First-principles data

According to HSE06, As1 Cs2 K2 Mg4 Sb3 (space group I4mm, No. 107) has a transverse acoustic velocity vT in polycrystalline form of 1.839 km/s and a Debye temperature from elastic constants of 187.7 K.

According to PBEsol, Al2 As1 In1 P2 (space group P6_3mc, No. 186) has a transverse acoustic velocity vT in polycrystalline form of 3.136 km/s and a Debye temperature from elastic constants of 367.4 K.

At the SG4 level, Bi1 Br1 Cl1 O8 Sb4 Y1 (space group I4mm, No. 107) shows a transverse acoustic velocity vT in polycrystalline form of 2.572 km/s and a Debye temperature from elastic constants of 339.5 K.

According to SevenNet-0 (machine-learned potential), strontium calcium copper oxide (SrCa2Cu3O6) (space group C2/m, No. 12) has a transverse acoustic velocity vT in polycrystalline form of 3.420 km/s and a Debye temperature from elastic constants of 487.9 K.

At the PET-MAD-S 1.6 (machine-learned potential) level, V4TiNbGa4 (space group P4/m) shows a transverse acoustic velocity vT in polycrystalline form of 3.583 km/s and a Debye temperature from elastic constants of 483.1 K.

According to r2SCAN, calcium magnesium niobium nitride (Ca3MgNb2N6) (space group P1, No. 1) has a transverse acoustic velocity vT in polycrystalline form of 3.400 km/s and a Debye temperature from elastic constants of 459.8 K.

According to PBEsol, aluminum indium gallium nitride (AlIn2GaN4) (space group I-4, No. 82) has a transverse acoustic velocity vT in polycrystalline form of 3.591 km/s and a Debye temperature from elastic constants of 507.5 K.

At the PBEsol level, Fe6Ge2P (space group P-62m) shows a transverse acoustic velocity vT in polycrystalline form of 3.164 km/s and a Debye temperature from elastic constants of 466.6 K.

According to PET-MAD-S 1.6 (machine-learned potential), P2 S1 Sb1 Sc4 (space group Cmmm, No. 65) has a transverse acoustic velocity vT in polycrystalline form of 3.874 km/s and a Debye temperature from elastic constants of 468.7 K.

At the AM05 level, silver gold tin antimonide (Ag3AuSn4Sb4) (space group P-43m, No. 215) shows a transverse acoustic velocity vT in polycrystalline form of 0.722 km/s and a Debye temperature from elastic constants of 83.47 K.

According to MACE-MPA-0 (machine-learned potential), MgHf4TiNi6 intermetallic (space group Imm2, No. 44) has a transverse acoustic velocity vT in polycrystalline form of 1.990 km/s and a Debye temperature from elastic constants of 266.7 K.

According to MACE-MPA-0+D3(BJ) (machine-learned potential), K3 Pd4 Rb5 S4 Se4 (space group P1, No. 1) has a transverse acoustic velocity vT in polycrystalline form of 1.817 km/s and a Debye temperature from elastic constants of 202.7 K.

According to PET-MAD-S 1.6+D3(BJ) (machine-learned potential), GaAl3InBP6 (space group Cm) has a transverse acoustic velocity vT in polycrystalline form of 3.940 km/s and a Debye temperature from elastic constants of 484.3 K.

At the PET-OMat-S (machine-learned potential) level, indium gallium aluminum sulfide (InGaAl2S6) (space group R3, No. 146) shows a transverse acoustic velocity vT in polycrystalline form of 3.116 km/s and a Debye temperature from elastic constants of 388.6 K.

According to PET-MAD-S 1.6 (machine-learned potential), Sr3LaMgIn3 intermetallic (space group R3m, No. 160) has a transverse acoustic velocity vT in polycrystalline form of 1.964 km/s and a Debye temperature from elastic constants of 202.7 K.

According to MACE-MPA-0 (machine-learned potential), Zr5Sc3Fe2Co6 (space group C2) has a transverse acoustic velocity vT in polycrystalline form of 2.696 km/s and a Debye temperature from elastic constants of 358.1 K.

At the MACE-MPA-0 (machine-learned potential) level, Fe6IrPtAl8 intermetallic (space group I4/mmm, No. 139) shows a transverse acoustic velocity vT in polycrystalline form of 3.494 km/s and a Debye temperature from elastic constants of 500.4 K.

At the SevenNet-l3i5 (machine-learned potential) level, Ag1 Ga1 Mg2 S1 Se3 (space group Cm, No. 8) shows a transverse acoustic velocity vT in polycrystalline form of 1.996 km/s and a Debye temperature from elastic constants of 227.2 K.

At the PET-MAD-S 1.6 (machine-learned potential) level, NaLiCuAs (space group Ama2) shows a transverse acoustic velocity vT in polycrystalline form of 2.131 km/s and a Debye temperature from elastic constants of 268.4 K.

According to PBEsol, Br1 Cs1 I1 (space group Cm, No. 8) has a transverse acoustic velocity vT in polycrystalline form of 0.743 km/s and a Debye temperature from elastic constants of 67.73 K.

According to PET-OMat-S (machine-learned potential), Cd1 Ge2 Mg1 Rh8 Zn4 (space group I4/mmm, No. 139) has a transverse acoustic velocity vT in polycrystalline form of 2.750 km/s and a Debye temperature from elastic constants of 376.1 K.

According to MACE-MPA-0 (machine-learned potential), EuIrPt (space group Imma) has a transverse acoustic velocity vT in polycrystalline form of 1.923 km/s and a Debye temperature from elastic constants of 240.0 K.

According to PET-OMat-S (machine-learned potential), C1 Ca4 Fe4 N3 P4 (space group I4mm, No. 107) has a transverse acoustic velocity vT in polycrystalline form of 4.379 km/s and a Debye temperature from elastic constants of 602.9 K.

According to PET-OMat-S (machine-learned potential), Rb1 Sc5 Se1 Te7 (space group Cm, No. 8) has a transverse acoustic velocity vT in polycrystalline form of 1.932 km/s and a Debye temperature from elastic constants of 202.1 K.

According to PET-OMAD-S (machine-learned potential), Hg1 Mg6 Se6 Te2 Zn1 (space group Cm, No. 8) has a transverse acoustic velocity vT in polycrystalline form of 1.778 km/s and a Debye temperature from elastic constants of 197.4 K.

According to r2SCAN, Y2Ni2Al3Ga intermetallic (space group Cm, No. 8) has a transverse acoustic velocity vT in polycrystalline form of 3.424 km/s and a Debye temperature from elastic constants of 434.7 K.

At the SevenNet-l3i5 (machine-learned potential) level, RuAg6IrPd intermetallic (space group Imm2, No. 44) shows a transverse acoustic velocity vT in polycrystalline form of 1.576 km/s and a Debye temperature from elastic constants of 205.3 K.

According to PET-MAD-S 1.6 (machine-learned potential), Cs2 K2 P1 Sb3 Zn4 (space group Cm, No. 8) has a transverse acoustic velocity vT in polycrystalline form of 2.211 km/s and a Debye temperature from elastic constants of 229.9 K.

According to SG4, As1 H1 Li2 Sr1 (space group Cmcm, No. 63) has a transverse acoustic velocity vT in polycrystalline form of 2.958 km/s and a Debye temperature from elastic constants of 379.7 K.

At the PBEsol level, C3 O1 Ti4 (space group Pm-3m, No. 221) shows a transverse acoustic velocity vT in polycrystalline form of 6.196 km/s and a Debye temperature from elastic constants of 953.2 K.

At the PET-MAD-S 1.6 (machine-learned potential) level, Cs6Sn2Bi3Sb3 (space group P1) shows a transverse acoustic velocity vT in polycrystalline form of 1.295 km/s and a Debye temperature from elastic constants of 118.9 K.

At the r2SCAN level, hafnium zirconium gallium antimonide (HfZr5GaSb2) (space group Amm2, No. 38) shows a transverse acoustic velocity vT in polycrystalline form of 2.830 km/s and a Debye temperature from elastic constants of 335.4 K.